Simulation summary

crystal, symmetry, system, theory, remark, average band velocity magnitude at E_F [10⁵ m/s]
rhombohedral Au (gold), R-3m, -, optPBE-vdW, doubtful, 12.54
1T-silicon ditelluride, -, in the AsTe2 lattice, DFT-PBEsol, doubtful, 8.266